{"compound": "Na2LaScSeS3", "space_group": "Pm, No. 6", "system": "(010) in-plane biaxial strain of +1%", "method": "r2SCAN meta-GGA", "min. optical phonon freq. at Γ (imag. as negative) [cm^-1]": 63.19, "relative permittivity εr (electronic contribution, averaged over directions)": 5.266, "long-wavelength index of refraction (isotropic average)": 2.295}
{"compound": "galena (PbS)", "space_group": "Fm-3m", "system": "-0.5% uniaxial strain along [110]", "method": "HSE06 hybrid DFT", "min. optical phonon freq. at Γ (imag. as negative) [cm^-1]": 34.71}
{"compound": "Cu2SnGeTe4", "space_group": "Fmm2, No. 42", "system": "keeping the Na2SnGeTe4 lattice", "method": "MACE-MPA-0 (machine-learned potential)", "min. optical phonon freq. at Γ (imag. as negative) [cm^-1]": -78.68}
{"compound": "YPt2NiB", "space_group": "P4/mmm, No. 123", "method": "PET-OMat-S (machine-learned potential)", "min. optical phonon freq. at Γ (imag. as negative) [cm^-1]": -78.22}
{"compound": "cubic spinel MgV2O4", "system": "(001) in-plane biaxial strain of +1%", "method": "r2SCAN meta-GGA", "remark": "not the ground state; doubtful: the result may have an error that comes from the set-up or the analysis", "min. optical phonon freq. at Γ (imag. as negative) [cm^-1]": -1410}
{"compound": "Mg4Zn4S5Se3", "space_group": "R3m, No. 160", "method": "GGA-PBEsol", "min. optical phonon freq. at Γ (imag. as negative) [cm^-1]": 24.79, "relative permittivity εr (electronic contribution, averaged over directions)": 5.399, "mean κ_lat (T = 300 K) [W/(m·K)]": 8.634, "lattice thermal conductivity perpendicular to the c axis at room temperature [W/(m·K)]": 10.54, "κL,c(300 K) [W/(m·K)]": 4.822, "κl,avg (300 K, no isotope scattering) [W/(m·K)]": 9.036}
{"compound": "Zn2GeSiP4", "space_group": "I-42m, No. 121", "method": "GGA-PBEsol", "min. optical phonon freq. at Γ (imag. as negative) [cm^-1]": 100.1, "mean κ_lat (T = 300 K) [W/(m·K)]": 35.10, "lattice thermal conductivity perpendicular to the c axis at room temperature [W/(m·K)]": 36.77, "κL,c(300 K) [W/(m·K)]": 31.76, "κl,avg (300 K, no isotope scattering) [W/(m·K)]": 37.88}
{"compound": "Sr3PBr3", "space_group": "Pm-3m", "method": "HSE06 hybrid DFT", "min. optical phonon freq. at Γ (imag. as negative) [cm^-1]": 33.10}
{"compound": "La5AuS8", "space_group": "I-4, No. 82", "method": "GGA-PBEsol", "min. optical phonon freq. at Γ (imag. as negative) [cm^-1]": -37.38, "relative permittivity εr (electronic contribution, averaged over directions)": 9.954, "long-wavelength index of refraction (isotropic average)": 3.155}
{"compound": "RuPdGa2", "space_group": "Fm-3m, No. 225", "method": "GGA-PBEsol", "min. optical phonon freq. at Γ (imag. as negative) [cm^-1]": 162.1, "electron-phonon coupling parameter": 0.330, "electronic mean free path at room temperature [nm]": 11.06}
{"compound": "Ba2LaRuO6", "space_group": "R-3, No. 148", "method": "HSE06 hybrid DFT", "remark": "not the ground state; doubtful: two programs disagree under PBEsol", "min. optical phonon freq. at Γ (imag. as negative) [cm^-1]": 35.14}
{"compound": "ZnInGaZrN4", "space_group": "Pm, No. 6", "method": "r2SCAN meta-GGA", "min. optical phonon freq. at Γ (imag. as negative) [cm^-1]": 99.09}
{"compound": "MgNi2Al", "space_group": "P4/mmm, No. 123", "system": "uniaxial [110] strain of +2.25%, laterally clamped", "method": "r2SCAN meta-GGA", "min. optical phonon freq. at Γ (imag. as negative) [cm^-1]": 163.2}
{"compound": "Al3PAs2", "space_group": "P3m1", "method": "GFN1-xTB (tight binding)", "min. optical phonon freq. at Γ (imag. as negative) [cm^-1]": 45.46}
{"compound": "ZnInAlS4", "space_group": "I-4, No. 82", "system": "(100) plane strained biaxially by +3%, remaining dimensions unchanged", "method": "r2SCAN meta-GGA", "min. optical phonon freq. at Γ (imag. as negative) [cm^-1]": 88.36, "relative permittivity εr (electronic contribution, averaged over directions)": 4.978, "long-wavelength index of refraction (isotropic average)": 2.231}
{"compound": "alpha-WO3", "space_group": "P4/ncc, No. 130", "system": "uniaxially strained by +3% along [110]", "method": "PET-OMAD-S (machine-learned potential)", "min. optical phonon freq. at Γ (imag. as negative) [cm^-1]": -237.8}
{"compound": "KAuSe2O8", "space_group": "P-1, No. 2", "system": "keeping the RbAuSe2O8 lattice", "method": "r2SCAN meta-GGA", "min. optical phonon freq. at Γ (imag. as negative) [cm^-1]": 36.63, "relative permittivity εr (electronic contribution, averaged over directions)": 3.161, "long-wavelength index of refraction (isotropic average)": 1.778}
{"compound": "BiSbOS2", "space_group": "P4/nmm, No. 129", "system": "(001) in-plane biaxial strain of +3%", "method": "r²SCAN+D3(BJ)", "min. optical phonon freq. at Γ (imag. as negative) [cm^-1]": -186.8}
{"compound": "Ca3Y", "space_group": "Pm-3m, No. 221", "method": "PET-MAD-S 1.6 (machine-learned potential)", "min. optical phonon freq. at Γ (imag. as negative) [cm^-1]": 117.6}
{"compound": "Mg3ZnSe4", "space_group": "Amm2", "method": "PET-OMat-S (machine-learned potential)", "min. optical phonon freq. at Γ (imag. as negative) [cm^-1]": 51.04}
{"compound": "ZnPd2Cu", "space_group": "Fm-3m, No. 225", "method": "CHGNet 0.3.0 (machine-learned potential)", "min. optical phonon freq. at Γ (imag. as negative) [cm^-1]": 113.3}
{"compound": "LaAu2Si2", "space_group": "I4/mmm, No. 139", "method": "HSE06 hybrid DFT", "min. optical phonon freq. at Γ (imag. as negative) [cm^-1]": 61.87}
{"compound": "In2Al2AsSb3", "space_group": "Pmm2, No. 25", "system": "keeping the In2Ga2AsSb3 lattice", "method": "r2SCAN meta-GGA", "min. optical phonon freq. at Γ (imag. as negative) [cm^-1]": 43.52}
{"compound": "MgCdHg3Se5", "space_group": "R3m, No. 160", "method": "GGA-PBEsol", "min. optical phonon freq. at Γ (imag. as negative) [cm^-1]": 17.61}